1. ordered Ba0.75Sr0.25, thin (001)-oriented layer, t_film ≈ 14 Å, surface ∥ parent {110}_cubic, outermost Ba → La: hybrid DFT (HSE06) vacuum work function 2.7 eV
2. PtY2Si (P21/m), (001) surface plane, 21.9 Å thick film: DFT (PBEsol) vacuum work function 2.4 eV